{"formula": "AlCN2", "sg": "P63/mmc", "case": "on the lattice of InCN2", "xc": "optB88-vdW", "calculated band gap [eV]": 0.0}
{"formula": "AlBN2", "sg": "#8", "case": "+1% biaxial strain parallel to (001)", "xc": "GGA-PBE", "lowest zone-center optical phonon frequency (negative if imaginary) [cm-1]": 111.9, "average ε_∞": 5.130, "direction-averaged n(0)": 2.265}